{"compound": "unsupported (011) nanosheet comprising 8 cationic layers of orthorhombic Pca21-HfO2", "system": "polar axis ∥ c, H2O adsorbed on both sides (3 per side per 37 Å² cell), the positive side losing 1 H⁺ per cell to the negative side", "method": "LDA on r²SCAN+rVV10 geometries", "remark": "not checked against measurements; some molecules are loosely bound and turn easily; sensitive to the arrangement of H", "E_vac(P+ face) − E_vac(P− face) [eV]": -0.20}